Bi2Sr2CaCu2O8 [#139] / DFT-LDA / ΔHf: -2.1 eV atom⁻¹
SrAl2HfO6 [#123] / GGA-PBEsol (remark: doubtful: it includes the strain energy of another functional's geometry) / ΔHf: -3.2 eV atom⁻¹
CaCu5-type LaNi5 [#191] / DFT-LDA (remark: doubtful) / ΔHf: -0.3 eV atom⁻¹ [measured: formation enthalpy -158.9 kJ/mol (CaCu5 type)]
SnSi3O8 [#5] / GGA-PBE (remark: doubtful: it includes the strain energy of another functional's geometry) / ΔHf: -2.4 eV atom⁻¹
Pr4Mn2As5 [#164] / GGA-PBE / ΔHf: -1.1 eV atom⁻¹
In2Ga3Sb5 [#160] / GGA-PBEsol / ΔHf: -0.1 eV atom⁻¹
Tl2Cd2CuO6 [#139] / GGA-PBEsol (remark: doubtful: it includes the strain energy of another functional's geometry) / ΔHf: -0.7 eV atom⁻¹
wurtzite CdS [P63mc] / SevenNet-l3i5+D3(BJ) (machine-learned potential) / ΔHf: -0.7 eV atom⁻¹ [measured: formation enthalpy -161.9 kJ/mol (hexagonal)]
Al3P2Sb [#156] / GGA-PBE / ΔHf: -0.4 eV atom⁻¹
HfZrSi2O8 [#3] / GGA-PBE / ΔHf: -2.9 eV atom⁻¹
Fe3Pt2 [I4/mmm] / GGA-PBEsol / ΔHf: -0.1 eV atom⁻¹
HfNb5C5 [#8] / AM05 (remark: doubtful: it includes the strain energy of another functional's geometry) / ΔHf: -0.7 eV atom⁻¹